First-principles data

Within r2SCAN+U, monoclinic LiFeP2O7 (lithium iron(III) diphosphate) (P2_1/m) is found to have a formation energy of -2.21 eV/atom. trigonal InGeSi (P-3m1) was studied in r2SCAN, where its formation energy equals 0.01 eV/atom. tetragonal Pr4Mn8GeSi3C4 (P4mm) was studied in r2SCAN, where its formation energy equals -0.24 eV/atom. orthorhombic Au3IrOF4 (Cmme) was studied in r2SCAN+rVV10, where its formation energy equals -0.89 eV/atom. Within r2SCAN, tetragonal Ba2V5As5 (I4/m) is found to have a formation energy of -0.79 eV/atom. Within r2SCAN, BaMgPF (P4/nmm) is found to have a formation energy of -2.31 eV/atom. orthorhombic SrNbVO6 (Pna2_1) was studied in r2SCAN, where its formation energy equals -2.94 eV/atom. AlZr3N5 (Amm2) was studied in r2SCAN, where its formation energy equals -1.69 eV/atom. rhombohedral MgZrSe3 (R3c) was studied in r2SCAN+rVV10, where its formation energy equals -1.44 eV/atom. Within r2SCAN, triclinic NiInC (P-1) is found to have a formation energy of -0.05 eV/atom. V4MnFe2 (P4/mmm) was studied in r2SCAN, where its formation energy equals -0.11 eV/atom. Within r2SCAN+rVV10, monoclinic BiRu2O5 (P2_1/c) is found to have a formation energy of -1.18 eV/atom. Within r2SCAN+rVV10, orthorhombic Ag2HfGeO5 (Pnma) is found to have a formation energy of -1.96 eV/atom. trigonal ZrGe2N4 (P-3m1) was studied in r2SCAN, where its formation energy equals -0.61 eV/atom. trigonal Bi2Ni2S5 (P3) was studied in r2SCAN+rVV10, where its formation energy equals -0.42 eV/atom. Within r2SCAN+rVV10, tetragonal SnIr2O6 (P4_2/mnm) is found to have a formation energy of -1.24 eV/atom. orthorhombic Fe2Co2B (Pmmn) was studied in r2SCAN, where its formation energy equals -0.21 eV/atom. Within r2SCAN, monoclinic Pd3InSi4 (Pm) is found to have a formation energy of -0.35 eV/atom. monoclinic BaYAuTeSe2 (C2/m) was studied in r2SCAN+rVV10, where its formation energy equals -1.63 eV/atom. Within r2SCAN+U, CsVF3 (R-3m) is found to have a formation energy of -3.05 eV/atom. Within r2SCAN, monoclinic SrRu2SiBi2 (Cm) is found to have a formation energy of -0.50 eV/atom. tetragonal CrCo3Ga8 (P4/mmm) was studied in r2SCAN, where its formation energy equals -0.12 eV/atom. Within r2SCAN, rhombohedral ZrGe7 (R-3m) is found to have a formation energy of 0.12 eV/atom. Within r2SCAN+rVV10, GeC (C2/m) is found to have a formation energy of 0.08 eV/atom.